First-principles data

unimolecular decomposition of CBrI3(g) to CBrI2(g) and I(g) by PBE0-D3(BJ)//ωB97X-D3(BJ) (remark: not checked against measurements) → 0 K bond dissociation energy 1.52 eV
Mo(110) surface with a 1/2 ML (2×1) oxygen overlayer in threefold sites, C atom (in C5HF6O2; bonded to O and 2 C; one of 2 alike) of reacted hexafluoroacetylacetone (enol) (split into C5HF6O2 (on Mo) and H (on O)), surface coverage 0.89 nm⁻² by PBEsol ΔSCF on r²SCAN+rVV10 geometries (remark: its lab check passed, but had no case like this; other products may be lower) → carbon 1s electron binding energy below the Fermi level after calibration against a single experimental peak 284.89 eV
K adatom on suspended graphene with a V4 vacancy (a C atom plus its three nearest neighbours) by rev-vdW-DF2 on r²SCAN+rVV10 geometries (remark: the same calculation in r2SCAN+rVV10 missed its lab check) → binding strength at the deepest site, measured from the isolated atom (positive if bound) 2.80 eV, ΔETS for atom permeation, referenced to the gas-phase atom 0.39 eV, lowest-energy-site energy with respect to an adatom on the pristine monolayer -1.55 eV, ETS for penetration vs. adatom on the pristine sheet 1.63 eV
adsorption structure of MoO2Cl2 on bare, non-hydroxylated m-HfO2(001), undissociated, 0.95 molecules/nm² by r²SCAN+rVV10 (remark: partly dissociated, with a bond stretched by over 18%; the surface is metastable, as it has a lower form; at best metastable, as a reacted form is lower in r2SCAN+rVV10; a bond of the surface opens) → slab deformation energy 2.35 eV, energy cost of distorting the adsorbate from its free geometry to its adsorbed geometry 2.62 eV, interaction energy (E_int) of the distorted fragments, adsorbate and surface -8.89 eV, nonlocal dispersion contribution to the adsorption energy -0.48 eV, change in zero-point energy upon adsorption 0.04 eV, highest adsorbate harmonic frequency 1025 cm^-1
gaseous Ti(OH)⁻, triplet, anion of: hydroxotitanium by B2GP-PLYP-D3(BJ)//ωB97X-D3(BJ) (remark: the singlet is spin-contaminated, so the true gap is probably about twice this) → Eel(S = 0) − Eel(S = 1) 0.45 eV
wz-GaN:Zn,Mo with 6.25% Zn and 2.08% Mo as percentages of all cation sites, cell and ions relaxed to zero stress, single Ga44Zn3MoN48 SQS cell by DFT (PBEsol) (remark: not checked against measurements) → ε11^S (static, ⊥ c) 10.95, static dielectric constant parallel to c at constant strain, ε∥^S 12.67
HfCl4/hydroxylated bixbyite In2O3(111), bridging OH density 3.4 nm⁻², undissociated, 0.56 molecules/nm² by ωB97M-V//r²SCAN+rVV10 (remark: not checked against measurements; at best metastable, as a reacted form is lower in r2SCAN+rVV10; a bond of the surface opens) → ΔE_ads (negative means binding) -3.30 eV
amorphous InGaZnO4 with 6.9 OH per nm², Sn atom (bonded to 4 N, and to O of the surface) of intact adsorbed Sn(NMe2)4, coverage 0.86 per nm² by HSE06 ΔSCF on r²SCAN+rVV10 geometries (remark: its lab check passed, but had no case like this; one small patch, and a learned potential made the glass; the surface is metastable, as it has a lower form; its calibration, in a metal, may not carry over; at best metastable, as a reacted form is lower) → Sn 3d5/2 binding energy (referenced to the vacuum level of the adsorbate-free surface, calibrated to one measured line) 492.00 eV
wurtzite AlN with Lu on 16.7% of the cation sites, (0001) film at +1% biaxial strain, one quasi-random Al40Lu8N48 cell, single domain by DFT-LDA (remark: not checked against measurements) → piezoelectric tensor element e33 2.29 C/m², piezoelectric tensor element e31 -0.73 C/m², piezoelectric tensor element e15 -0.28 C/m², effective thin-film piezoelectric coefficient e31,f -1.86 C/m²
amorphous In-Ga-Zn oxide (In:Ga:Zn = 10:1:1), O atom (of a hydroxyl; neighbours In at 2.24 Å (which has 5 O), In at 2.29 Å (6 O), In at 2.34 Å (6 O); H at 0.974 Å; 0.97 Å from the defect) at interstitial H (charge +1; as a hydroxyl; nearest metals In at 2.6 Å, In at 2.7 Å, In at 2.8 Å, Ga at 3.0 Å and In at 3.2 Å), 1 eV broadening, energy scale calibrated to ZnO's measured peak by r²SCAN with a full core hole (remark: such values missed their lab check; a learned potential made the glass) → E_onset (O K-edge, σ = 0.25 Mb) 533.56 eV, O K-edge absorption centroid position in the 528–548 eV window 538.80 eV, oxygen K-edge absorption peak energy (1st of 2 peaks) 535.7 eV, energy of the 2nd of 2 peaks in the O K-edge XANES 541.5 eV
isolated neutral O–Nb atom pair, lowest state found, impact parameter b = 0, vs. Ecm by scalar-relativistic ωB97M-V (remark: not checked against measurements) → closest-approach distance at 1 eV 1.269 Å, closest-approach distance at 3 eV 1.237 Å, closest-approach distance at 10 eV 1.154 Å, closest-approach distance at 30 eV 1.019 Å, closest-approach distance at 100 eV 0.829 Å, closest-approach distance at 300 eV 0.644 Å
(101) surface of α-cristobalite SiO2 with a single-silanol density of 4.9 nm⁻², N atom (in H2HfI2N; bonded to 2 H and Hf; accepting an H bond from O) of the adsorbed product of the step O-HfI3* + NH3 → O-HfI2(NH2)* + HI (earlier: HfI4 binds at O-H and loses I as HI), surface coverage 0.61 nm⁻² by r²SCAN on r²SCAN+rVV10 geometries (remark: the product may have lower forms) → Bader charge on N in the ground state -1.42 e, Bader charge of N with the core hole (hole charge included) -1.28 e, increase in the adsorbate's Bader electron population with the core hole (an overestimate of the charge transfer) 0.15